First-principles data

We ran PBEsol + dilute-defect thermodynamics with r2SCAN vibrations on interstitial Mo in Mo3Si (Pm-3n) (in an open site, not as a dumbbell, lowest such form found) (remark: not checked against measurements) and found that its log10 c$_{eq}$ (per lattice site) at 400 °C, stoichiometric composition is -52.0, its log10 of the equilibrium defect concentration per lattice site at 400 °C with 0.2 at.% excess Mo is -49.7 and its log10 of the equilibrium defect concentration per lattice site at 400 °C with 0.2 at.% excess Si is -54.3.
We ran PBEsol + dilute-defect thermodynamics with r2SCAN vibrations on interstitial Hf in HfSi (Pnma) (Hf-Hf dumbbell on Hf's site, lowest such form found) (remark: not checked against measurements) and found that its log10 c$_{eq}$ (per lattice site) at 400 °C, stoichiometric composition is -63.6, its log10 of the equilibrium defect concentration per lattice site at 400 °C with 0.2 at.% excess Hf is -48.9 and its log10 of the equilibrium defect concentration per lattice site at 400 °C with 0.2 at.% excess Si is -72.5.
We ran PBEsol + dilute-defect thermodynamics with r2SCAN vibrations on a Ca antisite on the Al site in CaAl$_{4}$ (I4/mmm) (site with 4 equivalent positions in the cell and -4m2 symmetry) (remark: not checked against measurements) and found that its log10 c$_{eq}$ (per lattice site) at 400 °C, stoichiometric composition is -17.8, its log10 of the equilibrium defect concentration per lattice site at 400 °C with 0.2 at.% excess Al is -20.0 and its log10 of the equilibrium defect concentration per lattice site at 400 °C with 0.2 at.% excess Ca is -7.0.
When Si vacancy in Hf2Si (I4/mcm) is calculated with RPBE + dilute-defect thermodynamics with r2SCAN vibrations (remark: the same calculation in r2SCAN missed its lab check on diffusion in compounds), the log10 c$_{eq}$ (per lattice site) at 400 °C, stoichiometric composition is -17.4, the log10 of the equilibrium defect concentration per lattice site at 400 °C with 0.2 at.% excess Hf is -3.0 and the log10 of the equilibrium defect concentration per lattice site at 400 °C with 0.2 at.% excess Si is -27.3.